[TiO(C₂H₅NO₂)(H₂O)₄]²⁺(aq), octahedral, singlet, ligand bound by 1 carboxyl O, protonated at amine N; ligand, in any protonation state: glycinate / B3LYP-D4/C-PCM with 12 explicit outer waters / mean bond length from Ti to the ligand's carboxyl O 1.969 Å / mean bond length from Ti to oxo 1.637 Å / mean bond length from Ti to water 2.192 Å / number of hydrogen bonds donated to the outer waters 9 / number of hydrogen bonds accepted from the outer waters 3
fluorinated α-Al2O3(0001), with 15.3 bridging F per nm², after adsorbing 0.7 HF per nm², 1.37 nm² cell / HSE06//r2SCAN+rVV10 / highest occupied level of the slab (relative to vacuum) -10.64 eV / lowest unoccupied level of the slab (relative to vacuum) -1.93 eV
diamond cubic elemental silicon, tellurium-vacancy complex (TeSi–VSi), net magnetization 1 μB (q = +1), 2 μB (q = 0) / HISS (remark: the spin is unsure; such values missed their lab check) / relaxation energy (charge +1, from the geometry of charge 0) 0.13 eV / Huang Rhys factor (charge +1, from the geometry of charge 0) 9.3 / effective phonon energy (charge +1, along the +1/0 configuration coordinate) 14 meV / relaxation energy (charge 0, from the geometry of charge +1) 0.29 eV / Huang Rhys factor (charge 0, from the geometry of charge +1) 21 / effective phonon energy (charge 0, along the +1/0 configuration coordinate) 14 meV
the gas-phase protolysis Cu(iPr-amd) + HI → CuI + HiPr-amd, HiPr-amd: N,N'-diisopropylacetamidine, iPr-amd: N,N'-diisopropylacetamidinate / ωB97X-D3(BJ) / reaction entropy at 298 K and 1 bar 14.3 J/(mol K) / zero-point contribution to the reaction enthalpy 18.1 kJ/mol
the reaction CCHCHCCHC* → CHCCHCHC* + C* on Ir(111) / rev-vdW-DF2 (remark: this method missed its lab check) / activation barrier from the adsorbed reactant 1.29 eV
carborundum (SiC) in F4̄3m, cubic, (111) intrinsic stacking fault, periodic images 50 Å apart / HSE06 on r2SCAN geometries (remark: a shift away from the gap comes only from the repetition; not converged with the faults' spacing) / theoretical band gap narrowing 0.036 eV / valence band edge relative to the perfect crystal's 0.064 eV / conduction band edge relative to the perfect crystal's 0.028 eV
Tl in Fm-3m, r2SCAN structure / r2SCAN with spin–orbit coupling (remark: the lattice has imaginary phonons at 295 K in one or more functionals) / ballistic conductance per area (across the (001) plane) 0.849 ×10¹⁵ S/m² / ballistic conductance per area (across the (110) plane) 0.792 ×10¹⁵ S/m² / ballistic conductance per area (across the (111) plane) 0.833 ×10¹⁵ S/m²
Cu atom inserted into amorphous CaMgSi₂O₆, E_F = E_CBM − E_g/2 / HSE06 on r2SCAN geometries (remark: not checked against measurements; a learned potential made the glass) / most stable charge state 1 e
amorphous In-Zn-O with In:Zn = 1:5, O atom (bonded to 1 In and 3 Zn; 3.73 Å from the defect) at an O vacancy (charge 0; the missing O was bonded to 4 Zn; nearest metals Zn at 1.4 Å, Zn at 1.7 Å, Zn at 2.1 Å, Zn at 2.5 Å and Zn at 3.6 Å) / r2SCAN meta-GGA (remark: not checked against measurements; a learned potential made the glass; with the core hole its sign may differ) / initial-state O 1s binding-energy shift (relative to its element's mean in the defect-free film) -0.42 eV / initial-state O 1s binding-energy shift (relative to the same atom without the defect) 0.13 eV
fluorinated (1̄11)-oriented surface of monoclinic-phase HfO₂ with fluorine at 18.3 atoms per square nanometre, one impact of a neutral 5 eV F atom, incident along the normal, on a line that passes 1.14 Å from F 1.0 Å above the top and 1.30 Å from Hf 0.5 Å below the top, slab at 0 K / RPBE on r2SCAN geometries (remark: not checked against measurements; one trajectory, not a mean) / lasting energy change (of the relaxed slab holding the F and whatever left it, at rest, over the untouched slab and the free projectile) -0.60 eV
bare CoSi2(111), ending in a Si-Co-Si trilayer, surface Si atom (bonded to 3 Co and 2 Si, and to O of the adsorbate; level with the adsorbate-free surface's top heavy atom) beside intact adsorbed N2O, coverage 0.91 per nm² / r2SCAN on r2SCAN+rVV10 geometries (remark: at best metastable, as a reacted form is lower) / Bader charge of Si (ground state) 1.14 e / Bader charge of Si (with the core hole, counting its charge) 0.32 e
beta-Ga2O3 in C2/m, vacancy of Ga, on the Ga site with 4 O neighbours at a mean 1.84 Å, net spin 1 μB at charge -2 and 0 μB at charge -3, in a metastable form at charge -2 / HSE06 hybrid DFT (remark: one charge is never the lowest (negative U)) / mass-weighted displacement ΔQ between the charge states (-2/-3) 2.74 amu^½ Å / largest displacement of an atom between the charge states (-2/-3) 0.23 Å